First-principles data

Ti2VSi2Ge (Cmmm)
functional: PET-MAD-S 1.6 (machine-learned potential)
lowest optical-branch frequency at the BZ center (negative for an imaginary mode): 32.34 1/cm